formula  space group  functional  result
Na₂ZnRhF₇  Imma  r2SCAN  average QTAIM atomic volume of Na 8.9 Å^3; average QTAIM atomic volume of Zn 8.3 Å^3; average QTAIM atomic volume of Rh 12.4 Å^3; average QTAIM atomic volume of F 14.5 Å^3
PbCrO(BO₃)  Pnma  r2SCAN+U  nearest-neighbour bond length d(B–O) 1.38 angstrom; nearest-neighbour bond length d(Cr–O) 1.94 angstrom; nearest-neighbour bond length d(Pb–O) 2.31 angstrom